Computed values

r²SCAN run on In2AlSbAs2 (P3m1), (11-20) surface, 8.7 Å film finished: IP = 5.16 eV
PBEsol run on Zr8S12Te3Se, atomically thin sheet (remark: doubtful) finished: electron work function = 5.21 eV
LDA run on Ni4GeSi (100) surface (Pmn21), 7.5-Å-thick slab finished: computed band gap = 0.00 eV
LDA run on SnBiSbTe4 (R3m), atomically thin sheet, 2L finished: computed band gap = 0.44 eV
PBE run on P2-sodium cobalt oxide, Mn_Co defect, substituted fraction x = 1/8 finished: energy of substitution = -1.22 eV
revPBE+D3 run on Cd3SeTe2 (11-20) surface (P3m1), 4.6-Å-thick slab finished: computed smallest direct gap = 2.181 eV
MACE-MPA-0 (machine-learned potential) run on LiMnAs (P4/nmm) (remark: not the ground state) finished: atomic volume = 16.4 Å³ per atom
PBEsol run on InSb3Te6, neutral Te-on-Sb antisite (site 1 of 3) in a sheet, 20-atom cell (remark: doubtful) finished: electron work function = 4.40 eV
PBE run on face-centered cubic palladium finished: unit-cell parameter a = 3.947 Å [experiment: a = 3.88 Å]
PBE run on titanium nitride (10-10) surface (P63/mmc), 10.1-Å-thick slab finished: electron work function = 3.08 eV [experiment: TiN (Fm-3m): work function 4.7 eV]
LDA run on copper (001) surface (Fm-3m), 10.7-Å-thick slab finished: DOS within ~0.2 eV of EF = 0.293 states/eV per atom
PBEsol run on Zn2TeSe (Cm) finished: incompressibility = 57 GPa